DFT results

When Sr on Ga's site in beta-Ga2O3 [C2/m] (charge 0, spin 1/2, on the Ga site with 6 O at a mean 2.00 Å, about C1 symmetry, nucleus: Ga with 6 O at 1.93 to 2.06 Å, 4.1 Å from the atom with the most spin) is calculated with HSE06 (remark: a lower, rearranged state exists; the isotropic part lacks core polarization), the ⁶⁹Ga isotropic hyperfine coupling is -28.9 MHz and the ⁶⁹Ga anisotropic hyperfine parameter b (A∥ = a + 2b) is 2.00 MHz.
When a Zn–Cd defect pair (Zn<sub>Ga</sub>–Cd<sub>Ga</sub>) in wurtzite GaN [P6<sub>3</sub>mc] (charge -1, spin 1/2, about C1 symmetry, nucleus: Ga with 4 N at 1.92 to 1.95 Å, 1.92 Å from the atom with the most spin) is calculated with HSE06 (remark: the isotropic part lacks core polarization), the ⁶⁹Ga isotropic hyperfine coupling is -85.0 MHz and the ⁶⁹Ga anisotropic hyperfine parameter b (A∥ = a + 2b) is -1.87 MHz.